Pt (Fm3̄m), Pb substituting for Pt at an intrinsic stacking fault (ISF) on (111) / DFT-r2SCAN / Bader charge of Pb at the site nearest the fault plane 0.94 e / shortest interatomic distance from Pb at the site adjacent to the fault plane (closest site) 2.829 Å / Bader charge of Pb far from the fault 0.97 e / shortest bond length of Pb in the bulk-like region away from the fault 2.819 Å / relaxation volume far from the fault 6.8 Å3
elementary step Ta(C₂H₅)F₄(ads) + H(ads) → TaF₄(ads) + C₂H₆(ads) on the Al-terminated (110) surface of Al₃Ta / harmonic transition-state theory on optB88-vdW//rev-vdW-DF2 (remark: the same calculation in rev-vdW-DF2 missed its lab check on barriers; a lower minimum lies just before the saddle) / base-10 logarithm of the per-site forward rate constant in s⁻¹ at 200 °C and unit coverages 7.7 / base-10 logarithm of the per-site forward rate constant in s⁻¹ at 300 °C and unit coverages 8.7 / base-10 logarithm of the per-site forward rate constant in s⁻¹ at 400 °C and unit coverages 9.4
sixth intermediate in the aqueous cleavage of the Si-N bond of Si(NH2)2F-NHSiH3 (a cluster model of silicon nitride) by H2O2 (keeping its O-O bond), 3 further explicit waters, etchant at 1 mol/L, associative path; at this point: adduct / B3LYP-D4/C-PCM / length of the Si–N bond to the leaving group 1.986 Å
polar orthorhombic (Pca21) HfO2 with Sr on 3.12% of the cation sites and compensating vacancies on 1.56% of the O sites, (001) film at -1% biaxial strain, one quasi-random Hf31SrO63 cell, lowest unconstrained path found for polarization reversal in 32 formula units / DFT-r2SCAN (remark: not checked against measurements; the path passes a structure below both polar states) / activation barrier for ferroelectric switching 33.8 meV per formula unit
the transition state of the gas-phase ligand exchange CrO2Cl2 + Al(CH3)3 → CrO2(CH3)Cl + Al(CH3)2Cl, singlet path / ωB97X-D3(BJ) / breaking Cr–Cl bond length 2.14 Å / Cr-Cl Mayer bond order (breaking bond) 1.08 / breaking Al–C bond length 2.03 Å / Al-C Mayer bond order (breaking bond) 0.75 / bond-forming Cr···C distance 2.64 Å / Mayer bond order of the developing chromium–carbon bond 0.36
TiO₂ (amorphous), reaction Ti-O + H2 → Ti-H + H-O of one molecule with one Ti-O bond, lowest of all such bonds tested / r2SCAN+rVV10 (remark: this method missed its lab check on reaction energies; a learned potential made the glass; the search is unsure in glasses with a metal; reducing the cations instead may be far more favourable; the attacked bond doesn't fully break) / energy change on reaction, starting from the free gas and the gas-free glass (negative when favoured) 0.45 eV
polar o-ZrO₂ with 6.25% of the cations replaced by Ce, film orientation (001), biaxial strain -2%, one Zr₃₀Ce₂O₆₄ SQS, switching path: uniform, via tetragonal / DFT (LDA) (remark: not checked against measurements) / activation barrier for ferroelectric switching 25.2 meV per formula unit / energy of the polarization-reversed state with respect to the starting state, for a fixed dopant arrangement 2.7 meV per formula unit / spontaneous polarization P_s (half the switched charge along c) 57.9 μC/cm2
the gas-phase reaction SiCl3N(CH3)2 → SiCl3NCH3 + CH3 / a collision-limit estimate on CCSD(T)//PBE0-D3(BJ) with Lindemann falloff (remark: not checked against measurements) / log10 of the upper-bound first-order rate constant (s⁻¹) at 300 °C under 100 Pa of N₂ -13.7
an O vacancy in amorphous InGaZnO4, 168-atom sample no. 5, Fermi level at the conduction band minimum, against ½O2 / HSE06 (relaxed in HSE06) (remark: a learned potential made the glass; not checked against measurements; corrected for the glass's own relaxation) / formation energy of the most favorable site in the +2 charge state 2.44 eV
the Si adatom on Pt-terminated I4/mmm Pt2Si(101), ideal cut, lowest-energy termination / RPBE (remark: not checked against measurements; this ideal face wouldn't be stable in equilibrium) / E_f^eff at 300 °C (relative to stoichiometric bulk) 0.95 eV
one Mg atom on free-standing pristine monolayer 1H-MoTe2, where it lands / r2SCAN+rVV10 / net Bader charge of Mg 0.56 e / Hirshfeld atomic spin moment, Mg 0.00 μ_B / net spin moment 0 μ_B / closest Mg–Te distance 3.18 Å
amorphous Ga-Zn oxide (Ga:Zn = 1:2), H atom (neighbours Ga at 1.65 Å (which has 3 O), Zn at 1.95 Å (3 O), Zn at 2.25 Å (3 O); nearest O at 2.75 and 2.83 Å) at an O vacancy holding one H (charge 0; as H on metal; the missing O was bonded to 1 Ga and 3 Zn; nearest metals Ga at 1.8 Å, Zn at 2.1 Å, Zn at 2.2 Å, Zn at 3.0 Å and Ga at 3.3 Å) / DFT-r2SCAN (remark: not checked against measurements; a learned potential made the glass; this form is never the stable one in HSE06) / isotropic hyperfine coupling a_iso(¹H) 15.7 MHz / principal value of A(¹H) with the smallest magnitude 12.5 MHz / principal value of A(¹H) with the second-largest magnitude 12.7 MHz / principal hyperfine parameter A_ii of ¹H (largest in magnitude) 21.9 MHz
bare Ru(0001), reaction [CH2O3S]H* + RuO4 → [CH2O3S]ORuO2(OH)* at a full inhibitor layer of methanesulfonic acid (bound by MeSO3H → CH3SO3* + ½ H2; 5.7 per nm²), 1.57 nm² cell / r2SCAN+rVV10 / net Bader charge of the reacting C atom at the TS -0.26 e / net Bader charge of the reacting H atom at the TS 0.61 e
wurtzite GaN (P63mc), As on N's site next to a vacancy of N, in its lowest form at each charge / DFT-r2SCAN (remark: not checked against measurements) / lowest principal value of the force dipole tensor at defect charge q = -1, Fermi level at the top of the valence band (positive when it dilates the crystal) 8.1 eV / intermediate principal value of the force dipole tensor (elastic dipole, positive for dilation of the crystal) in the -1 charge state, E_F at the valence band top 15.1 eV / largest principal value of the elastic dipole tensor in charge state -1 with the Fermi level at the VBM (positive for lattice expansion) 32.7 eV
the reaction BCl3* → BCl2* + Cl* on Rh(211) / RPBE//rev-vdW-DF2 (remark: not checked against measurements) / Δ_rE for separately adsorbed species -0.68 eV
beta-Si3N4 (P63/m), C on N's site, 2c (on the threefold axis) N site, charge -1, no free-carrier scattering, 1e20 defects/cm³, averaged over directions / r2SCAN + T-matrix and Boltzmann transport (remark: this method missed its lab check on dopants that give free carriers; the defect's scattering is probably a little low; the change in the bonds probably reaches beyond the atoms calculated; this method makes the pure crystal's conductivity far too high) / lattice contribution to the thermal conductivity at 200 K 311 W m-1 K-1 / lattice contribution to the thermal conductivity at 400 K 124 W m-1 K-1 / lattice contribution to the thermal conductivity at 600 K 75.9 W m-1 K-1
the gas-phase dissociative electron attachment e⁻ + Zr(vinyl)Cl3 → Zr(vinyl)Cl2⁻ (rearranged) + Cl / B2GP-PLYP-D3(BJ)//ωB97X-D3(BJ) (remark: not checked against measurements) / thermodynamic energy threshold E_thr at 0 K 2.68 eV
thermal ALD of NiSi2 on Si-terminated NiSi2(111) from Ni(CO)4, then Si2H6, doses: 10 Pa for 2 s then 100 Pa for 10 s, with 5 s purges / a mean-field microkinetic model on RPBE//rev-vdW-DF2 (worse than guessing on published processes) (remark: this model missed its lab check; growth from the precursor alone may be false; the model has no sink for the precursor's carbon, so any that stays limits growth; no growth of NiSi2; that may be false, as this functional puts deposition too far uphill) / net Ni growth per cycle at 100 °C 0.00 atoms/nm² / net Si growth per cycle at 100 °C 0.00 atoms/nm² / net Ni growth per cycle at 200 °C 0.00 atoms/nm² / net Si growth per cycle at 200 °C 0.00 atoms/nm² / net Ni growth per cycle at 300 °C 0.00 atoms/nm² / net Si growth per cycle at 300 °C 0.00 atoms/nm²
diamond (C), substitutional Os atom, most stable configuration of each charge state / DFT-HSE06 / relaxation volume ΔV_rel of the +1 charge state, Fermi energy at the valence band edge 13.7 Å3 / relaxation volume ΔV_rel of the +1 charge state, Fermi energy at the conduction band edge 14.5 Å3 / lowest (most negative or least positive) strain derivative of the formation energy among defect orientations, (001) biaxial tension, charge state +1, Fermi level at the valence band maximum -734 meV/% / (dE_f/dε_∥)_max over orientations, (001) biaxial strain, tension positive, q = +1, E_F = E_VBM -651 meV/% / strain derivative of the defect formation energy for uniaxial stress along [110] (tensile strain positive), charge state +1, E_F at the VBM, minimum over defect orientations -364 meV/% / maximum strain derivative of the defect formation energy over orientations, uniaxial tension along [110], charge state +1, Fermi level at the VBM -322 meV/%
Ni/Si-terminated NiSi(111) slab with Nb substituted for one of its top-layer Si atoms, b < a < c setting / RPBE on rescaled rev-vdW-DF2 geometries (remark: the same calculation in rev-vdW-DF2 missed its lab check on pure metals) / substitutional formation energy E_form (Nb supplied by solid niobium, Si removed to solid silicon) 1.14 eV / solute segregation energy (zero at the corresponding site 4.9 Å deep, negative where this site is more stable) -0.41 eV
SiH₃OH(a) → SiH₂OH(a) + H(a) on the (110) face of CsCl-prototype RuSi terminated by both Ru and Si / harmonic transition-state theory on RPBE//rev-vdW-DF2 (remark: it probably has a faster way to split) / base-10 logarithm of the forward reaction rate constant in s⁻¹ at 200 °C 9.6 / base-10 logarithm of the forward reaction rate constant in s⁻¹ at 300 °C 10.3 / base-10 logarithm of the forward reaction rate constant in s⁻¹ at 400 °C 10.8 / common logarithm of the rate constant of the back reaction in s⁻¹ per site, at 300 °C and unit coverages 10.2 / log10 of the reactive sticking coefficient at 300 °C 0.0
AlN in the flat-layer P6_3/mmc-type hexagonal structure (planarity imposed), 8.33% of cation sites occupied by Gd, epitaxial constraint: wurtzite-phase (0001), biaxial strain +2%, single quasirandom configuration, Al₄₄Gd₄N₄₈ / DFT-r2SCAN (remark: not checked against measurements) / a-axis lattice parameter 3.236 Å / cell parameter c 4.457 Å
gaseous MoH6, name: molybdenum hexahydride / ωB97X-D3(BJ) / shortest central atom–ligand distance d(Mo–H) 1.626 Å / longest center-to-ligand Mo–H distance 1.683 Å / min ∠H-Mo-H 61 deg / largest ∠H–Mo–H 117 deg
an isolated pair of neutral Rh and Pb atoms, lowest electronic state found, relative to the separate atoms / scalar-relativistic Hartree-Fock (remark: not checked against measurements) / interaction energy ΔE_int at 0.4 Å 8248.3 eV / interaction energy ΔE_int at 0.45 Å 5763.0 eV / interaction energy ΔE_int at 0.5 Å 4153.6 eV / interaction energy ΔE_int at 0.6 Å 2317.2 eV / interaction energy ΔE_int at 0.7 Å 1343.7 eV / interaction energy ΔE_int at 0.8 Å 796.5 eV
amorphous SiO2 with 4.1 OH per nm², reaction O-SiH(NMe2)2* + H2O → O-SiH(NMe2)(OH)* + HNMe2 (co-reactant's ligand exchange; following O-H* + SiH(NMe2)3 → O-SiH(NMe2)2* + HNMe2; the grafted Si is bonded to one O of the surface), 1.45 nm² cell / ωB97M-V//r2SCAN+rVV10 with a CCSD(T) cluster correction (remark: r2SCAN+rVV10 missed its lab check on barriers; a higher saddle may lie on the way; one patch of a glass that a learned potential made; the by-product is still bonded) / backward barrier from the adsorbed products 0.46 eV
substrate-free ultrathin HfO₂ film (polar orthorhombic Pmn21 parent phase, (011) orientation, 2 cation layers), hkl for a 3.4 × 5.1 × 3.8 Å cell, adsorbate-free, P+ and P− faces assigned as cut / one-shot HSE06 on r2SCAN+rVV10 orbitals and geometries (remark: not checked against measurements) / total energy of the corresponding bulk phase relative to the bulk m-phase (P21/c) 136.2 meV per cation
SiO₂/Si(001) interface, Si atom (bonded to 1 O at 1.64 Å and 3 Si at 2.40 to 2.58 Å; 1.3 Å from the defect's centre; 0.6 Å into the Si from the interface) at an O vacancy (charge 0; 0.3 Å into the Si from the interface) in a stack / DFT-HSE06 (remark: one small model of the interface) / ground-state intrinsic atomic orbital (IAO) charge on the silicon atom 0.57 e
gas-phase reaction WO(NMe2)4 → WO(NMe2)3 + NMe2 / a collision-limit estimate on ωB97M-V//PBE0-D3(BJ) (remark: not checked against measurements; unsure, as CCSD(T) disagrees) / upper bound on log10(k∞/s⁻¹) at 200 °C -1.2 / upper bound on log10(k∞/s⁻¹) at 300 °C 2.5 / upper bound on log10(k∞/s⁻¹) at 400 °C 5.1
bare (110) face of RuAl, C atom (bonded to 2 F and C, and to Ru of the surface; one of 2 alike) of intact adsorbed hexafluorobutadiene, adsorbed at a surface density of 1.00 × 10¹⁴ per cm² / r2SCAN ΔSCF on r2SCAN+rVV10 geometries (remark: not checked against measurements; at best metastable, as a reacted form is lower) / C 1s core-level shift (CLS) referenced to C with 2 F and one C as neighbors in the free C₄F₆ molecule, with the surface's pre-adsorption work function added -3.68 eV / initial-state (IS) contribution to the C 1s core-electron binding energy (CEBE) shift from C coordinated by 2 F and one C in gaseous C₄F₆, corrected by adding the adsorbate-free substrate's work function -0.73 eV / C 1s binding-energy shift due to final-state screening (relative to C with bonds to 2 F and C in C₄F₆ vapour, after adding the adsorbate-free surface's work function) -2.95 eV
gas-phase dissociative electron attachment e⁻ + Rh(iPr-amd)(CO)2 → Rh(CO)2 + iPr-amd⁻, iPr-amd: N,N'-diisopropylacetamidinato / ωB97M-V//ωB97X-D3(BJ) (remark: not checked against measurements) / thermodynamic energy threshold E_thr at 0 K 2.05 eV
the aqueous oxidation of the Si-Si bond of SiH(GeH3)(SiH3)-SiH3 (a cluster model of SiGe) by peracetic acid, 3 further explicit waters, etchant at 1 mol/L, one-step oxidation / ωB97M-V/SMD//B3LYP-D4 (remark: this method missed its lab check) / electronic energy of the pre-reaction complex with respect to the separated reactants -32.0 kJ/mol / electronic energy of the transition state relative to the separated reactants (2 Si-O bonds form, Si-Si breaks, O-O breaks and 4 H transfers) 57.8 kJ/mol / product complex (PC) electronic energy relative to infinitely separated reactants -520.1 kJ/mol
gaseous Si(NMe2)(OMe)2, name: (dimethylamido)dimethoxosilicon / r2SCAN-D4//ωB97X-D3(BJ) (remark: not checked against measurements) / first vertical ionization energy 7.09 eV / AIE 5.76 eV / VEA 0.26 eV / adiabatic electron affinity 1.10 eV / first VDE of the corresponding monoanion 1.90 eV